r²SCAN gives Os$_2$Ca$_2$Si$_2$C in C2/m an electronic density of states N(E$_F$) with SO coupling of 0.36 per eV per atom and a cohesive energy with SOC of 5.80 eV/atom. r2SCAN+rVV10 predicts that Th$_4$RhTe$_2$Se in P2/m has an electronic density of states N(E$_F$) with SO coupling of 0.63 per eV per atom. r²SCAN predicts that Pt$_3$CaAs in I4mm has an electronic density of states N(E$_F$) with SO coupling of 0.55 per eV per atom. r²SCAN predicts that NbAsTe in Immm has an electronic density of states N(E$_F$) with SO coupling of 0.48 per eV per atom.